{"formula": "rhombohedral Au7In6Sn2", "sg": "No. 146", "case": "Ge_Sn defect (10-fold site), 1 of 4 replaced", "xc": "OFR2", "N(E) within ~0.4 eV of E_F [states/eV per atom]": 0.374}
{"formula": "cubic Fr2KAgF6", "sg": "No. 225", "xc": "HSE06", "remark": "doubtful: the average over energy may be far from the value at the Fermi level itself, and can even change the other way", "N(E) within ~0.4 eV of E_F [states/eV per atom]": 0.552}
{"formula": "Ba2CdReO6", "sg": "Fm-3m", "case": "K substituting for Ba, 1 in 8", "xc": "GAM", "N(E) within ~0.4 eV of E_F [states/eV per atom]": 0.413, "spin polarisation of the electronic states near the Fermi level [%]": 59.00, "total spin magnetic moment of the cell [μ_B]": 2.995, "maximum site-projected spin moment [μ_B]": 0.562}
{"formula": "monoclinic Sc2FeC2", "sg": "No. 12", "case": "Ru_Fe defect, 1 of 6 replaced", "xc": "PBEsol", "N(E) within ~0.4 eV of E_F [states/eV per atom]": 0.602, "spin polarisation of the electronic states near the Fermi level [%]": 6.80, "total spin magnetic moment of the cell [μ_B]": 2.81, "maximum site-projected spin moment [μ_B]": 0.636}